Compound & Symmetry & Case & Method & Superconducting temperature by isotropic Eliashberg theory [K] & Superconducting temperature by anisotropic Eliashberg theory in r2SCAN, with any correction for spin-orbit coupling [K] & Electron-phonon coupling λ & Logarithmic mean energy of the phonons that couple in r2SCAN, with any correction for spin-orbit coupling [meV] & Sommerfeld coefficient γ in r2SCAN, with any correction for spin-orbit coupling [mJ/(mol K²)] & London penetration depth without defects in r2SCAN, with any correction for spin-orbit coupling [nm] \\
\hline
cubic PtP$_{3}$ & Im$\bar{3}$, No. 204 & spin-orbit: if heavy & Eliashberg theory (on r²SCAN's linear response, with PBEsol's spin-orbit correction) & 6.6 & 7.9 & 0.66 & 28.7 & 7.21 & 104 \\